Calculated properties

crystal & system & theory & remark & high-frequency dielectric constant along a & ε$_{∞}$ along b & c-axis electronic dielectric constant \\
\hline
rutile TiO2 with 2 Al for Ti and 1 O vacancy in 16 formula units & lowest arrangement found, (110) film strained 50% of the way to the lattice of MoO2, space group Cm, the ideal rutile cell's axes a ≤ b & LDA & the same calculation in PBEsol on the r2SCAN+rVV10 structure missed its lab check; the rutile cell can't hold a distortion that may lower it; for one orientation of the dopants & 6.10 & 6.10 & 7.65 \\
anatase TiO2 with 1 Dy for Ti and 1 Ta for Ti in 8 formula units & lowest arrangement found, stress-free, space group Cm, the ideal anatase cell's axes a ≤ b & LDA & the same calculation in PBEsol on the r2SCAN+rVV10 structure missed its lab check & 6.23 & 6.09 & 5.50 \\
TiO$_{2}$ (rutile) & epitaxial (001) film fully strained on a SnO$_{2}$ substrate, I$\bar{4}$ phase, parent rutile axes a ≤ b & LDA & the same calculation in PBEsol on the r2SCAN+rVV10 structure missed its lab check & 6.51 & 6.51 & 8.50 \\
perovskite modification of SrZrO$_{3}$ & film orientation: (001), biaxial strain: -3%, SG: P21/m, axes: pseudocubic, a ≤ b & LDA & the same calculation in PBEsol on the r2SCAN+rVV10 structure missed its lab check & 4.68 & 4.66 & 4.71 \\
(Ga, Nb) co-doped BaTiO$_{3}$ perovskite (1 Ga and 1 Nb on Ti sites per 8 f.u.) & lowest-energy configuration found, zero stress, space group Cm, pseudocubic axes with a ≤ b ≤ c & LDA & the same calculation in PBEsol on the r2SCAN+rVV10 structure missed its lab check & 6.03 & 6.03 & 5.98 \\
perovskite SrTiO$_{3}$ with 1 Sr replaced by Zn in a supercell of 8 formula units & stress-free, space group Amm2, pseudocubic axes a ≤ b ≤ c & PBEsol on r2SCAN+rVV10 geometries & this method missed its lab check & 6.19 & 5.76 & 5.76 \\
perovskite modification of CdHfO$_{3}$ & unstressed R3c structure, pseudo-cubic axes ordered a ≤ b ≤ c & PBEsol & the same calculation in PBEsol on the r2SCAN+rVV10 structure missed its lab check & 5.02 & 5.02 & 5.02 \\
perovskite-type SrHfO$_{3}$ with 1 Mg on the Hf sublattice and 1 vacancy on the O sublattice per 8 formula units & zero-stress geometry in P1, lowest-energy atomic arrangement found, axes chosen so that a$_{pc}$ ≤ b$_{pc}$ ≤ c$_{pc}$ & PBEsol on r2SCAN+rVV10 geometries & this method missed its lab check & 4.32 & 4.29 & 4.30 \\